Calculated properties

half-Heusler YNiBi (F-43m) by GW (G₀W₀@PBE) => calculated min. direct gap 1.093 eV
Sc3CoIn2 (P4/mmm, no. 123), -1.2% (110) biaxial strain by DFT (PBEsol) (remark: without LO-TO splitting) => ω_max(Γ) 275 cm^-1
n = 3 Ruddlesden-Popper Ba4Pb3O10 by hybrid DFT (HSE06) => calculated band gap Eg 0.46 eV
Hf6N2O (P-31m, no. 162), under 7.5 GPa pressure by MACE-MPA-0 (machine-learned potential) => average volume per atom 14.9 Å³ per atom
YRuRhAs2 (I-4m2, no. 119) by PET-MAD-S 1.6 (machine-learned potential) => G_VRH 39.10 GPa, polycrystalline Young's modulus (Hill) 106.3 GPa, C11 211.6 GPa, C12 92.57 GPa, C13 92.44 GPa, C33 160.8 GPa
Hg4CdSeTe4 (R3m, no. 160) by DFT (r2SCAN) (remark: without LO-TO splitting) => ω_max(Γ) 159 cm^-1
MgAl4As4Se (R3m, no. 160) by GW (G₀W₀@r2SCAN) => calculated min. direct gap 2.788 eV
NbPt3S8 (P-3m1, no. 164) by DFT-LDA (remark: doubtful: it relaxed to a cell whose proportions differ from the given one's by over 8%) => softest optical mode frequency at q = 0 (negative if unstable) -133.5 cm^-1